DFT results

SiN:H (Si-rich, amorphous, H content 13 at.%, model Si52N56H16), reaction Si-H + HF → Si-F + H2 of one molecule with one Si-H bond, local environment of one 1.47 Å bond selected for an energetically low transition state: target Si linked to 1 H and 3 N, outgoing H to 1 Si | PBE0-D3(BJ) on r2SCAN+rVV10 geometries (remark: the same calculation in r2SCAN+rVV10 missed its lab check on reaction energies; the glass is a bond-switching model) | energy change on reaction (starting from the free gas and the empty glass, by-product lost to the gas phase, negative if energetically favoured) -1.21 eV
m-HfO2, substitutional C impurity at the O site neighboring an interstitial H atom, charge +3, at a 3-fold site of O, C1 symmetry, local vibrational mode: the 4th highest of 5 | DFT (r2SCAN) (remark: its lab check passed, but had no case like this) | ¹²C→¹³C isotope shift of the harmonic frequency for the defect's C atom -21.9 cm^-1 | harmonic wavenumber shift Δν for ¹⁸O-for-¹⁶O substitution at one oxygen atom 1.43 Å from the defect's carbon -13.7 cm^-1
bare Cu(111), (cyclopentadienyl)tris(dimethylamido)hafnium adsorbed on a full inhibitor layer of pyridine (bound by pyridine → C5H4N* + ½ H2; 4.7 per nm²), less one molecule per cell,, 1.48 nm² cell, gas at 10 Pa | transition-state theory on rev-vdW-DF2//r2SCAN+rVV10 (remark: not checked against measurements; with estimated vibrations) | log10(equilibrium coverage) of the molecularly adsorbed species at 250 °C, as a fraction of sites and with reactions neglected -9.1
Si(100)-(2×1), with one H on each dimer atom, band of the bend of SiH bonded to three Si (4 modes per cell) at the reacting site before the step Si-H* + HfBr4 → Si-HfBr3* + HBr, 1.2 nm² cell | DFT (PBEsol) (remark: not checked against measurements; rough, from few k-points) | in-plane infrared intensity Ix + Iy per cell 1200 km/mol
HfO2 (polar orthorhombic, Pca2_1) with La on 6.25% of cation sites and O-site vacancies of which 1.56% of O sites are compensating and 3.12% uncompensated, zero stress, single Hf30La2O61 SQS, single domain, axis 1 ∥ long axis, axis 3 ∥ P (fluorite reference) | DFT (r2SCAN) (remark: not checked against measurements) | elastic tensor component C44 89 GPa | elastic tensor component C55 79 GPa | elastic tensor component C66 112 GPa
Al2O3 on GaN(0001), mean line of the regular Ga atoms inside the GaN in a stack | r2SCAN ΔSCF on HSE06 geometries (remark: one small model of the interface; the glass has partly ordered) | solid-minus-gas difference in gallium 2p binding energy, taken from the top of the GaN valence band for the solid and from the vacuum level for GaCl3 gas -10.53 eV
fifth transition state in the aqueous cleavage of the Si-O bond of SiF3-OAs(OH)2 (a cluster model of arsenic-doped oxide) by HF, 3 further explicit waters, etchant at 1 mol/L, associative path; at this point: Si-O breaks | B3LYP-D4/C-PCM | interatomic distance r(Si-O) for the bond to the departing group 2.711 angstrom | magnitude of the imaginary wavenumber 53 cm^-1
bare ruthenium(0001), reaction C5H9O2* → C5H9O* + O* at a full inhibitor layer of pivalic acid (bound by tBuCOOH → C5H9O2* + ½ H2; 3.8 per nm²), in-plane cell area 1.57 nm² | transition-state theory on rev-vdW-DF2//r2SCAN+rVV10 (remark: r2SCAN+rVV10 missed its lab check on layers' densities and losses) | log10(kf/s⁻¹) at 250 °C 5.2
gas-phase protolysis Ir(acac)(CO)2 + HN(CH3)2 → Ir(N(CH3)2)(CO)2 + Hacac, Hacac: acetylacetone (enol), acac: acetylacetonate | PW6B95-D3(BJ)//ωB97X-D3(BJ) (remark: the same calculation in ωB97M-V missed its lab check on activation energies; the saddle lies below the separated products; a lower saddle may exist) | enthalpy of the singlet transition state relative to the separated reactants at 298 K 95.1 kJ/mol
amorphous In-Ga-O with In:Ga = 1:1, O atom (bonded to 3 Ga at 1.83 to 2.05 Å) (the lower in coupling of 2 such), sample 3, generated by quenching, no defect introduced | HSE06 on r2SCAN geometries (remark: such values missed their lab check; a learned potential made the glass) | nuclear quadrupole coupling constant C_Q of ¹⁷O 4.88 MHz
gas-phase dissociative electron attachment e⁻ + TiF2(NMe2)2 → TiF2(NMe2)⁻ + NMe2 | PBE0-D3(BJ)//ωB97X-D3(BJ) (remark: not checked against measurements; a ground state's spin is unsure) | thermodynamic energy threshold E_thr at 0 K 2.53 eV
amorphous In-Ga-Zn oxide (In:Ga:Zn = 3:1:2), In atom (neighbours O at 2.13, 2.18, 2.19 and 2.41 Å; H at 1.77 Å; nearest metal Zn at 3.23 Å; 1.77 Å from the defect) at an O vacancy holding one H (charge -1; as H on metal; the missing O was bonded to 2 In and 1 Ga; nearest metals In at 2.0 Å, In at 2.3 Å, Ga at 2.4 Å, Ga at 3.0 Å and Zn at 3.5 Å) | LAK on r2SCAN geometries (remark: such values missed their lab check, which had only other elements; a learned potential made the glass; metals trap two of the electrons, and in HSE06 such forms are almost never as stable as charge +1; the sign means little, as η is near 1) | QCC C_Q for In-115 204 MHz | asymmetry ηQ of the quadrupole coupling tensor 0.96
ClF3 adsorbed on bare TiN(111), ending in Ti, coverage 1.08 per nm², reacted: split into Cl (on Ti) and 3 × F (on Ti), 3 Cl-F bonds opened | vdW-DF2 | shortest Cl(adsorbate)-Ti(surface) bond length 2.53 angstrom
substrate-free ZrO2 film with a thickness of 2 cation layers, cut parallel to the (001) plane of the polar Pca21 crystal, uncapped film with its in-plane lattice relaxed, polar direction c, areas of the unrelaxed cut, sides named by that cut's polarization | HSE06 on r2SCAN+rVV10 geometries (remark: not checked against measurements) | energy of the uncleaved crystal above the bulk monoclinic phase (space group P21/c) 62.7 meV per cation
Ta (Im-3m), migration of a substitutional Ir impurity atom into a neighboring V_Ta, d = 2.86 Å, Δ(x, y, z) = (0.5, 0.5, 0.5) in fractional coordinates | LAK + a wind-force scattering model (remark: the same calculation in r2SCAN missed its lab check; its sign is often wrong in transition metals) | wind effective valence times resistivity, K, with the current parallel to the atomic jump (negative sign for a wind force along the electron flow) 39 μΩ cm
a-Si3N4 with 4.3 NH2/nm² and 4.3 NH/nm², reaction N-H* + Hf(NO3)4 → N-Hf(NO3)3* + HNO3 at a full inhibitor layer of acetylacetone (enol) (bound by Hacac + NH2* → C5H7O2* + NH3; 3.4 per nm²), less one molecule per cell,, in-plane cell area 1.16 nm² | HSE06-D3(BJ)//r2SCAN+rVV10 (remark: not checked against measurements; from a constrained structure, not a true saddle; its edge-sharing tetrahedra may be unusually reactive; one patch of a glass that a learned potential made; the slab has a lower form; the true top may be higher) | apparent activation energy relative to the separated reactants 1.56 eV | reaction barrier from the adsorbed state 3.01 eV | ΔETS, inhibited minus uninhibited surface, each at its best site 2.35 eV
fcc Rh Σ13(320)[001] STGB | RPBE (remark: not checked against measurements) | separation energy 3.13 J m⁻²
reactant-complex minimum on the gas-phase potential energy surface for the protolysis TiBr4 + (CH3)3CNH2 → Ti((CH3)3CNH)Br3 + HBr, total electron spin 0 | ωB97X-D3(BJ) | distance between the Ti and Br atoms whose bond is broken in the reaction 2.37 angstrom | MBO of the Ti–Br bond that breaks in the reaction 1.11 | distance between the H and N atoms whose bond is broken in the reaction 1.02 angstrom | MBO of the H–N bond that breaks in the reaction 0.95 | Ti-N bond distance (bond that forms during the reaction) 2.31 angstrom | Mayer bond order of the Ti–N bond formed in the reaction 0.43
Ge-substituted Pca2₁ Hf0.5Zr0.5O2, 6.25% of cation sites, Hf15Zr15Ge2O64 SQS (one configuration), (111) film strained biaxially by -1%, collective polarization reversal, anions crossing the cation planes, Pbcm-mediated | DFT (PBEsol) (remark: not checked against measurements) | polarization switching barrier 148.4 meV per formula unit | total energy change on polarization reversal with the dopant configuration frozen -4.4 meV per formula unit | ½ΔP on switching, c-axis component 75.0 μC/cm²
Al(CH3)2ClF(ads) → Al(CH3)2Cl(ads) + F(ads) on IrAl(110) with mixed Al/Ir termination | harmonic transition-state theory on RPBE//rev-vdW-DF2 | log10(kf/s⁻¹) at 200 °C 2.8 | log10(kf/s⁻¹) at 300 °C 4.6 | log10(kf/s⁻¹) at 400 °C 6.0 | log10 of the backward rate constant in site⁻¹ s⁻¹ at 300 °C and unit coverages 4.6
gas-phase dissociative ionization e⁻ + Fe(CO)4(SMe2) → Fe(CO)3(SMe2)⁺ + CO + 2 e⁻ | PBE0-D3(BJ)//ωB97X-D3(BJ) (remark: not checked against measurements; the double hybrid and the other functionals disagree; a ground state's spin is unsure) | thermodynamic energy threshold E_thr at 0 K 7.87 eV
gaseous B(O)Me⁺, doublet, cation of: methyloxoboron | ωB97X-D3(BJ) | ZPE 1.071 eV | harmonic frequency of the softest vibrational mode 223 cm^-1 | ω_max (harmonic) 3080 cm^-1
amorphous SiO2 with 4.1 OH per nm², band of the skeletal bend at CH bonded to two C and Hf (the lower in wavenumber of 2 such; 2 modes per cell) at the reacting site before the step O-H* + O-Hf(C5H5)(NMe2)2* → (O)2Hf(C5H5)(NMe2)* + HNMe2 (earlier: HfCp(NMe2)3 binds at O-H and loses NMe2 as HNMe2), 1.5 nm² cell | DFT (PBEsol) (remark: not checked against measurements; one small patch, and a learned potential made the glass; rough, from few k-points) | in-plane infrared intensity Ix + Iy per cell 8.9 km/mol
gas-phase reaction HfCpCl3 + Si(OH)2(OSiH3)2 → Hf(OSi(OH)(OSiH3)2)Cl3 + CpH, second reactant: a molecular model of a geminal silanol; surface modeled: silica | PW6B95-D3(BJ)//ωB97X-D3(BJ) (remark: not checked against measurements; another of the model's groups binds in the highest saddle, which may lie too low; part of the path wasn't followed, so the barrier may be higher) | enthalpy of the singlet transition state relative to the separated reactants at 298 K 38.8 kJ/mol